Q: What does HSE06 give for CaBi$_2$HfO$_6$ in R3 (-1.2% biaxial strain in the (0001) plane)?
A: The theoretical smallest direct gap is 4.435 eV, the energy relative to the unstrained cell is 2.672 meV/atom and the mean in-plane stress, positive in tension is -2.414 GPa.

Q: What does PET-OMat-S (machine-learned potential) give for Ge$_3$Pb$_3$C$_2$ in Cm?
A: The shear modulus (Hill average) is 17.41 GPa, the Young's modulus (Hill average) is 46.32 GPa, the Poisson's ratio (Hill average) is 0.330, the longitudinal speed of sound in a polycrystal is 2.913 km/s, the transverse speed of sound in a polycrystal is 1.467 km/s and the elastic Debye temperature is 174.4 K.

Task: estimate the PBEsol result for Cd2Cu2SiGe in P-6m2.
Answer: elastic constant C33 93.10 GPa, elastic constant C44 6.78 GPa and Poisson's ratio (Hill average) 0.400

Task: estimate the r2SCAN result for BiGaO$_3$ in Cm (at 9 GPa).
Answer: theoretical band gap 2.44 eV